Computed values

At the r²SCAN+rVV10 level, the PtSe2/Ga2Se3 heterobilayer with polar α-In2Se3-type Ga2Se3 (1×1/1×1 interface, polar sheet strained to commensurability, its P toward PtSe2, contact on its CN = 4 side) (remark: not checked against measurements) shows a calculated band gap E_g of 0.7 eV.

According to LAK on r²SCAN geometries, an O atom (neighbours Ga at 1.89 Å (which has 4 O), Ga at 1.95 Å (4 O), Ga at 2.11 Å (4 O), In at 2.38 Å (6 O); 2.81 Å from the defect) at an O vacancy (charge +1; the missing O was bonded to 2 In and 1 Ga; nearest metals Ga at 1.9 Å, In at 2.7 Å, Ga at 3.0 Å, Ga at 3.2 Å and In at 3.2 Å) in amorphous In-Ga oxide (In:Ga = 1:2) (remark: a learned potential made the glass; it may ionize in a larger cell; this form is never the stable one in HSE06) has a s-like net spin within the atom's PAW radius of 0.009 electrons and a spin-up minus spin-down p occupancy of the atom's PAW sphere of 0.060 electrons.

At the r²SCAN on HSE06 geometries level, interstitial H in rutile TiO2 in P42/mnm (charge 0, spin 1/2, about C1 symmetry, nucleus: Ti with 6 O at 1.90 to 2.01 Å, 3.56 Å from the atom with the most spin) (remark: hardly checked against measurements for such a metal; much of the isotropic part may be the PAW potential's error; the orbital term is left out, and may be large; in a test radical the isotropic part was over 25% off the all-electron value) shows a ⁴⁷Ti isotropic hyperfine coupling constant of -2.78 MHz.

According to harmonic transition-state theory on rev-vdW-DF2, the formation of iPr-amd* and SiCl3* from SiCl3N(C(CH3)(NCH(CH3)2))(CH(CH3)2)* on the NiSi2(111) surface terminated by Si atoms (iPr-amd: N,N'-diisopropylacetamidinate) (remark: this method missed its lab check on barriers; the saddle is mainly another motion than the bond's breaking) has a base-10 logarithm of the per-site reverse rate constant in s⁻¹ at 300 °C and unit coverages of -6.7 and a log10 of the fraction of gas-phase collisions with the surface that lead to reaction at 300 °C of -11.0.

According to r²SCAN+rVV10//rev-vdW-DF2, CH2OH* dissociation into CH2* + OH* on the nitrogen-terminated (10-11) surface of ε-TaN (remark: the same calculation in rev-vdW-DF2 missed its lab check) has an E_TS − E_IS, with the adsorbed reactant as initial state of 0.46 eV.

According to HSE06 hybrid DFT, a vacancy of La next to a vacancy of O in rhombohedral LaAlO3 in R-3c (in its lowest form at each charge) (remark: rough, as the host's stress is far from linear; not checked against measurements) has a lowest principal elastic dipole moment at charge -1 and E_F = E_v (positive sign: defect expands the lattice) of -7.5 eV, an intermediate principal component of the defect elastic dipole in charge state -1, Fermi energy at the valence-band maximum, positive for a defect that expands the host of 0.0 eV and a highest principal component of the elastic dipole tensor, P_max (charge state -1, Fermi level at the valence band maximum, positive for expansion of the host) of 4.3 eV.

According to RPBE//rev-vdW-DF2, the reaction CH3CH2I(g) → C(s) + CH4(g) + HI(g) (remark: not checked against measurements) has a reaction energy from total electronic energies of -0.18 eV, a ΔG at 200 °C with each gas at 1 bar of -0.86 eV, a ΔG at 300 °C with each gas at 1 bar of -0.97 eV and a ΔG at 400 °C with each gas at 1 bar of -1.08 eV.

At the optB88-vdW//rev-vdW-DF2 level, the reaction RhF6* + AlCl3* → RhF5* + AlCl3F* on Al/Rh-terminated RhAl(110) (remark: the same calculation in rev-vdW-DF2 missed its lab check; only an estimate, as no saddle converged; the top lies below the separated reactants or products) shows an E_TS − E_IS, with the reactants adsorbed separately as the initial state of -1.67 eV.